- BaWO4(001) [I4_1/a]/BaO2(001) [I4/mmm] interface: r2SCAN+rVV10 with HSE06 band edges valence band discontinuity ΔE_v (positive if higher in BaWO4) -1.74 eV, conduction band discontinuity ΔE_c (positive if higher in BaWO4) 0.615 eV
- Cu3VS4(110) [P-43m]/SiO2(10-10) [P3_221] interface: r2SCAN+rVV10 with HSE06 band edges valence band discontinuity ΔE_v (positive if higher in Cu3VS4) 2.94 eV, conduction band discontinuity ΔE_c (positive if higher in Cu3VS4) -2.93 eV
- Fm-3m ThO2(111) on P63mc CdS(10-10): r2SCAN+rVV10 with HSE06 band edges valence band discontinuity ΔE_v (positive if higher in ThO2) -1.28 eV, conduction band discontinuity ΔE_c (positive if higher in ThO2) 2.56 eV
- R-3m RbLaSe2(0001) on R-3m RbNdSe2(0001), fit 3: r2SCAN+rVV10 with HSE06 band edges (remark: 4f levels left out) valence band discontinuity ΔE_v (positive if higher in RbLaSe2) -0.185 eV, conduction band discontinuity ΔE_c (positive if higher in RbLaSe2) 0.177 eV
- KO(111) [Cmce]/InP(111)B [F-43m] interface: r2SCAN+rVV10 with HSE06 band edges valence band discontinuity ΔE_v (positive if higher in KO) -0.369 eV, conduction band discontinuity ΔE_c (positive if higher in KO) 2.49 eV
- Zn2SnO4(001) [Imma] [spinel (100)]/BaSnO3(110) [Pm-3m] interface, lattice match 2: r2SCAN+rVV10 with HSE06 band edges valence band discontinuity ΔE_v (positive if higher in Zn2SnO4) 0.874 eV, conduction band discontinuity ΔE_c (positive if higher in Zn2SnO4) 1.11 eV
- CuCrO2(1-102) [R-3m]/MgH2(100) [P4_2/mnm] interface: r2SCAN+rVV10 with HSE06 band edges valence band discontinuity ΔE_v (positive if higher in CuCrO2) 1.57 eV, conduction band discontinuity ΔE_c (positive if higher in CuCrO2) -0.0479 eV
- BaSiO3(001) [P2_12_12_1]/KTbS2(10-14) [R-3m] interface: r2SCAN+rVV10 with HSE06 band edges (remark: 4f levels left out) valence band discontinuity ΔE_v (positive if higher in BaSiO3) -2.11 eV, conduction band discontinuity ΔE_c (positive if higher in BaSiO3) 1.21 eV
- Sr3P4(110) [Fdd2]/BaO(100) [Fm-3m] interface: r2SCAN+rVV10 with HSE06 band edges valence band discontinuity ΔE_v (positive if higher in Sr3P4) 1.45 eV, conduction band discontinuity ΔE_c (positive if higher in Sr3P4) -0.280 eV
- LuPO4(100) [I4_1/amd]/NaLuS2(0001) [R-3m] interface: r2SCAN+rVV10 with HSE06 band edges valence band discontinuity ΔE_v (positive if higher in LuPO4) -5.06 eV, conduction band discontinuity ΔE_c (positive if higher in LuPO4) -0.0218 eV
- BaSnF6(10-10) [R-3]/CaTe(100) [Fm-3m] interface: r2SCAN+rVV10 with HSE06 band edges valence band discontinuity ΔE_v (positive if higher in BaSnF6) -6.49 eV, conduction band discontinuity ΔE_c (positive if higher in BaSnF6) -0.761 eV
- Cmc21 Ge2ON2(110) on Fm-3m BaF2(111): r2SCAN+rVV10 with HSE06 band edges valence band discontinuity ΔE_v (positive if higher in Ge2ON2) 3.26 eV, conduction band discontinuity ΔE_c (positive if higher in Ge2ON2) -1.12 eV
- Sc2Te3(001) [Fddd]/SrZrO3(110) [Pm-3m] interface: r2SCAN+rVV10 with HSE06 band edges valence band discontinuity ΔE_v (positive if higher in Sc2Te3) 3.97 eV, conduction band discontinuity ΔE_c (positive if higher in Sc2Te3) -0.554 eV
- HfO2(110) [Pca2_1]/Bi4Si3O12(110) [I-43d] interface: r2SCAN+rVV10 with HSE06 band edges valence band discontinuity ΔE_v (positive if higher in HfO2) 0.391 eV, conduction band discontinuity ΔE_c (positive if higher in HfO2) 1.60 eV
- OsAs2(010) [Pnnm]/Al2O3(11-23) [R-3c] interface: r2SCAN+rVV10 with HSE06 band edges valence band discontinuity ΔE_v (positive if higher in OsAs2) 1.92 eV, conduction band discontinuity ΔE_c (positive if higher in OsAs2) -5.02 eV
- P63/mmc BN(0001) on F-43m InP(111)A, fit 3: r2SCAN+rVV10 with HSE06 band edges valence band discontinuity ΔE_v (positive if higher in BN) -2.01 eV, conduction band discontinuity ΔE_c (positive if higher in BN) 2.12 eV
- P63mc GaN(11-20) on P63mc AlN(11-20), fit 2: r2SCAN+rVV10 with HSE06 band edges valence band discontinuity ΔE_v (positive if higher in GaN) 0.758 eV, conduction band discontinuity ΔE_c (positive if higher in GaN) -1.69 eV [lab value: the interface of AlN with GaN: conduction band offset 2.1 eV (AlN's edge is the higher); the interface of GaN with AlN: valence band offset 0.57 eV (in size, listed as AlN/GaN, c-sapphire substrate)]
- La2SiO5(010) [P2_1/c]/BAs(110) [F-43m] interface: r2SCAN+rVV10 with HSE06 band edges valence band discontinuity ΔE_v (positive if higher in La2SiO5) -2.84 eV, conduction band discontinuity ΔE_c (positive if higher in La2SiO5) 1.65 eV
- La2Si2O7(001) [P2_1/c]/CaS(100) [Fm-3m] interface: r2SCAN+rVV10 with HSE06 band edges valence band discontinuity ΔE_v (positive if higher in La2Si2O7) -1.77 eV, conduction band discontinuity ΔE_c (positive if higher in La2Si2O7) 1.78 eV
- Pnma GeSe(100) on R-3m NaYS2(0001): r2SCAN+rVV10 with HSE06 band edges valence band discontinuity ΔE_v (positive if higher in GeSe) -0.294 eV, conduction band discontinuity ΔE_c (positive if higher in GeSe) -2.14 eV
- La2O3(110) [Ia-3]/TlCl(110) [Pm-3m] interface: r2SCAN+rVV10 with HSE06 band edges valence band discontinuity ΔE_v (positive if higher in La2O3) -0.590 eV, conduction band discontinuity ΔE_c (positive if higher in La2O3) 2.05 eV
- Ge(100) [Fd-3m]/LaN(100) [Fm-3m] interface: r2SCAN+rVV10 with HSE06 band edges valence band discontinuity ΔE_v (positive if higher in Ge) 0.727 eV, conduction band discontinuity ΔE_c (positive if higher in Ge) 0.756 eV
- PbS(110) [Fm-3m]/Rb2Se(110) [Fm-3m] interface, lattice match 2: r2SCAN+rVV10 with HSE06 band edges valence band discontinuity ΔE_v (positive if higher in PbS) 0.905 eV, conduction band discontinuity ΔE_c (positive if higher in PbS) -1.28 eV
- AgI(111)B [F-43m]/MoTe2(0001) [P6_3/mmc] interface: r2SCAN+rVV10 with HSE06 band edges valence band discontinuity ΔE_v (positive if higher in AgI) -0.309 eV, conduction band discontinuity ΔE_c (positive if higher in AgI) 0.759 eV
- F-43m GaAs(111)B on Pnma YCuS2(001), fit 2: r2SCAN+rVV10 with HSE06 band edges valence band discontinuity ΔE_v (positive if higher in GaAs) 1.67 eV, conduction band discontinuity ΔE_c (positive if higher in GaAs) 0.328 eV
- V2Se9(110) [C2/c]/CoAl2O4(100) [Fd-3m] interface: r2SCAN+rVV10 with HSE06 band edges valence band discontinuity ΔE_v (positive if higher in V2Se9) 2.12 eV, conduction band discontinuity ΔE_c (positive if higher in V2Se9) -1.43 eV
- RbHoS2(11-20) [R-3m]/Si(100) [Fd-3m] interface, lattice match 3: r2SCAN+rVV10 with HSE06 band edges (remark: 4f levels left out) valence band discontinuity ΔE_v (positive if higher in RbHoS2) -2.34 eV, conduction band discontinuity ΔE_c (positive if higher in RbHoS2) -0.302 eV
- R-3m Bi2Se3(0001) on C2/m As2Te3(001): r2SCAN+rVV10 with HSE06 band edges valence band discontinuity ΔE_v (positive if higher in Bi2Se3) -0.912 eV, conduction band discontinuity ΔE_c (positive if higher in Bi2Se3) -1.36 eV
- P41212 TeO2(101) on R-3c Ga2O3(10-11), fit 2: r2SCAN+rVV10 with HSE06 band edges valence band discontinuity ΔE_v (positive if higher in TeO2) 1.42 eV, conduction band discontinuity ΔE_c (positive if higher in TeO2) 0.909 eV
- P-4m2 AlInP2(112) [zincblende (110)] on P63/mmc MoSe2(0001): r2SCAN+rVV10 with HSE06 band edges valence band discontinuity ΔE_v (positive if higher in AlInP2) -0.460 eV, conduction band discontinuity ΔE_c (positive if higher in AlInP2) 0.326 eV
- R-3m B(01-12) on C2/c BiVO4(010): r2SCAN+rVV10 with HSE06 band edges valence band discontinuity ΔE_v (positive if higher in B) 2.38 eV, conduction band discontinuity ΔE_c (positive if higher in B) 1.30 eV
- Bi2O2S(110) [Pnnm]/Bi2GeTe4(0001) [R-3m] interface: r2SCAN+rVV10 with HSE06 band edges valence band discontinuity ΔE_v (positive if higher in Bi2O2S) -0.0536 eV, conduction band discontinuity ΔE_c (positive if higher in Bi2O2S) 0.940 eV